Computed values

According to HSE06 on r²SCAN+rVV10 geometries, a free-standing (011) film of 8 cation layers cut from polar orthorhombic (Pca21) ZrO2 (polar axis c, at +3% biaxial strain, bare, faces named by its polarization as cut) (remark: not checked against measurements) has an energy of the equally strained crystal that it was cut from relative to the bulk monoclinic (P21/c) phase without strain of 125.5 meV per cation.

According to one-shot HSE06 on r²SCAN+rVV10 orbitals and geometries, an isolated slab with 5 metal-atom layers built from bulk Fm-3m HfO2 in the (111) orientation (at -1.5% biaxial strain, bare, held to its symmetry) (remark: not checked against measurements) has an energy of the equally strained crystal that it was cut from relative to the bulk monoclinic (P21/c) phase without strain of 254.0 meV per cation.